formula  space group  system  functional  remark  result
Zn3MgSe3Te  P3m1  -  MS1  -  calculated smallest direct gap 0.908 eV
HgAs2O6  P-31m  -  HSE06@PBE  -  calculated band gap 2.40 eV
InAgCaSe3  Cm  -  DFT-LDA  -  calculated band gap 0.21 eV
Zn4HgSSe4  R3m  (10-10) biaxial strain, ε = +0.5%  Stillinger-Weber (force field)  -  lowest optical phonon at the zone centre (negative if imaginary) 36.76 cm⁻¹
pyrite-type GeN2  -  -  HSE  -  calculated band gap 3.85 eV
RhNaTe2  R-3m  -  r²SCAN  -  density 6.249 g/cm³; mean distance to the nearest neighbour 2.826 Å; lattice constant a 4.038 Å; lattice constant c 21.51 Å; mean distance from the Na site to its 6 nearest neighbours 3.237 Å
Hg4TeSe3  Pm  -  r²SCAN+D3(BJ)  -  formation energy -0.19 eV per atom
Sn3TiS7Se  R3m  -  PET-OMat-S (machine-learned potential)  -  bulk modulus 37 GPa
Sn2LaBaO6  Fm-3m  -  DFT-LDA  -  volume 13.9 Å³ per atom
Ti4NbV3Si4  I-42m  -  SevenNet-l3i5 (machine-learned potential)  -  lowest optical phonon at the zone centre (negative if imaginary) 82.91 cm⁻¹
ZrTlS2Cl  P21/m  -  HISS  -  bulk modulus 31 GPa
NaAsTe2  R-3m  -  GGA-PBEsol  doubtful  mean electronic relative permittivity 19.84; mean lattice thermal conductivity at 300 K 1.691 W/(m K); lattice thermal conductivity across the c axis at 300 K 2.025 W/(m K); lattice thermal conductivity along the c axis at 300 K 1.025 W/(m K); mean lattice thermal conductivity at 300 K with a single isotope of each element 1.704 W/(m K); long-wavelength refractive index (mean over directions) 4.454
MgZn2PBr3  Pm  on the lattice of CdZn2PBr3  GW (G₀W₀@r²SCAN)  -  calculated band gap 3.49 eV
PdPtSn2S8  P-1  +3.6% biaxial strain in the (100) plane, other dimensions held  r²SCAN0  -  calculated smallest direct gap 2.282 eV
CaMgPH  R-3m  +2% biaxial strain in the (11-20) plane, other dimensions held  PBEsol+D3(BJ)  -  calculated band gap 1.18 eV
V7Pt  I4/mmm  -  MACE-MPA-0 (machine-learned potential)  -  lowest optical phonon at the zone centre (negative if imaginary) 123.5 cm⁻¹